Simulation summary

compound & space group & system & theory & density of states within about 0.2 eV of the Fermi energy [states/eV per atom] \\
\hline
CaPtGe & Imm2 & at 4.5 GPa & DFT (r2SCAN) & 0.331 \\
InPd$_{2}$Au$_{3}$ & No. 187 & - & HSEsol & 0.271 \\